First-principles data

A surface Mo atom (bonded to 10 Mo, and to W and 2 Cl of the adsorbate; 0.1 Å above the adsorbate-free surface's top heavy atom) beside intact adsorbed WOCl4 on clean Mo(110) surface (coverage = 0.89/nm2) was studied in RPBE ΔSCF on r²SCAN+rVV10 geometries (remark: its lab check passed, but had no case like this; partly dissociated, with a bond stretched by over 18%; at best metastable, as a reacted form is lower), where its E<sub>B</sub>(Mo 3d5/2) (E<sub>F</sub> = 0, calibrated to one experimental line) equals 227.91 eV and its Mo 3d5/2 BE shift from the substrate signal equals 0.01 eV.